a slab model of the orthorhombic Pca21 HfO2 (111) surface (free-standing, 5 cation layers) (top and bottom surfaces each with 1 adsorbed H2O per 45 Å² cell, polar direction c) was studied in one-shot HSE06 on r²SCAN+rVV10 orbitals and geometries (remark: the same calculation in r2SCAN+rVV10 missed its lab check; includes the effect of the field from its faces' net charge), where its adsorption energy per H2O relative to the bare film (negative if favorable) equals -1.473 eV.
Within PBEsol on r²SCAN+rVV10 geometries, a slab model of the orthorhombic Pca21 ZrO2 (001) surface (free-standing, 4 cation layers) (P ∥ c, 1×2 cell, 1 O²⁻ moved (P− face → P+ face) per 53 Å²) (remark: not checked against measurements; it may have no barrier to the lower form; rough, as the bare film leaves this phase; only metastable) is found to have a reaction energy ΔE_r for placing charges on the bare slab's two surfaces (per pair, exothermic if negative) of 2.290 eV.
Within r²SCAN on r²SCAN+rVV10 geometries, a slab model of the orthorhombic Pca21 Hf0.5Zr0.5O2 (011) surface (free-standing, 8 cation layers) (polarization along c, alternating Hf and Zr planes, 3 O replaced by NH per 37 Å² cell on each surface) (remark: not checked against measurements; includes the effect of the field from its faces' net charge; it may have no barrier to the lower form; rough, as the bare film leaves this phase; only metastable) is found to have a reaction energy ΔE per replacement of O with NH on the pristine film, consuming NH3 and releasing H2O (negative if favourable) of 1.325 eV.